formula, space group, case, functional, remark, result
BaTiCuAs2, I-4m2, dilute Sn impurity, DFT (r2SCAN), it replaces Ba; with a chemical potential of -2.31 eV for the replaced atom, heat of solution with respect to the pure elemental solute 0.50 eV
ordered Mg0.5Cd0.5SnAs2(001), I-4, "top layer a half-occupied layer of As, then CdSn, from the bulk band edges", r2SCAN+rVV10, -, electron affinity (EA) 4.68 eV
TaNbGaC, P63/mmc, random solid solution, DFT (r2SCAN), -, mixing enthalpy ΔH_mix -3.0 meV per atom; symmetric Margules parameter W -0.024 eV per shared site; D_calc 10.32 g cm⁻³; volume in excess of the Vegard's law prediction 0.0 %
La5Ru2(001), C2/c, "top layer a half-occupied layer of La, then La and La", DFT (r2SCAN), -, mean of the two principal surface stresses (tension positive) 0.7 N/m
ordered GaSb0.75As0.25(110), I-42m, "top layer Ga, then 2 Sb, from the bulk band edges", r2SCAN+rVV10, -, electron affinity (EA) 4.26 eV
MgO, -, "Zn_i migration, rock-salt, q=+2", DFT (r2SCAN), this method missed its lab check, 3D migration barrier 0.83 eV
triclinic CuWO4, -, "neutral copper monovacancy (VCu), Cu-rich", DFT (r2SCAN), -, E_f 3.54 eV
CdI2-type NiO2, -, oxygen monovacancy (VO), r2SCAN+rVV10 with HSE06 band edges, -, no. of unpaired electrons for defect charge 0 0.00; no. of unpaired electrons for defect charge -1 1
Na2Ta4O11, R-3c, "magnesium dopant on a sodium site (MgNa), in the growth that favours it most", r2SCAN with HSE06 band edges, further charges may be stable, "E_f(q = +1, EF = E_VBM) -3.02 eV"
Ag2Cr2O7(10-1), P-1, "top layer O, then O and CrO", DFT (r2SCAN), -, "surface relaxation Δz of the outer O atoms (relative to the slab center, outward positive) 0.07 Å"
CaFe3O(PO4)3(001), P21/m, "top layer O, then O and P, from the bulk band edges", r2SCAN+U, -, ionization energy 8.37 eV
Ti4Cr3Mn5(100), Amm2, "top layer a half-occupied layer of Cr, then Ti and CrMn2", DFT (r2SCAN), -, WF 3.25 eV